First-principles data

transition-state theory on rev-vdW-DF2//r2SCAN+rVV10 predicts that the reaction [CH3S]* + HfCl4 → Cl* + [CH3S]HfCl3 at a full inhibitor layer of methanethiol (bound by MeSH + OH* → CH3S* + H2O; 3.3 per nm²), less one molecule per cell, on amorphous HfO2 with 6.7 OH per nm² (1.19 nm² cell, gas at 10 Pa) (remark: not checked against measurements; from a constrained structure, not a true saddle; in the adsorbed product the ligand only bridges to the surface; one patch of a glass that a learned potential made; the true top may be higher; with estimated vibrations) has a log10(k_−1/s⁻¹) for the reverse step at 250 °C of 6.9. transition-state theory on r2SCAN+rVV10 gives the reaction Mn(EtCp)2 → Mn(EtCp)* + EtCp* (Mn(EtCp)2 = bis(ethylcyclopentadienyl)manganese) on clean TiN(100) surface (1.16 nm² cell, gas at 10 Pa) (remark: this method missed its lab check on sticking probabilities; a higher saddle may lie on the way; a lower path may exist; a structure isn't fully relaxed; crowded by its periodic images; the adsorbed molecule has a nearly broken bond; the gas's spin state is unsure; the product can fall back, so it assumes a further step that takes 1 s) a common logarithm of the net per-site reaction rate in s⁻¹ at 150 °C, competition from other reactions ignored of 4.2, a common logarithm of the net per-site reaction rate in s⁻¹ at 250 °C, competition from other reactions ignored of 4.2, a common logarithm of the net per-site reaction rate in s⁻¹ at 350 °C, competition from other reactions ignored of 3.6 and a common logarithm of the net per-site reaction rate in s⁻¹ at 450 °C, competition from other reactions ignored of 1.0.